DFT results

| formula | symmetry | system | functional | result |
|---|---|---|---|---|
| PbSrF6 | R-3 | - | HSE06+BSE | electron–hole binding energy of the lowest direct excitonic state 2.009 eV; energy of the first bright exciton 3.199 eV; BSE refractive index at 589 nm 1.746 |
| InB3P3As | Cm | at 2 GPa | HSE06 | computed direct band gap 0.878 eV |
| AlRh2W | P4/mmm | biaxially strained by +2% in the (100) plane | vdW-DF-cx | N(E) within ~0.2 eV of EF 0.352 states/eV per atom; average electron speed at the Fermi level 5.502 10⁵ m/s |
| ZnMn3Ca4 | Pmm2 | P = 1.5 GPa | r2SCAN | computed band gap 0.00 eV |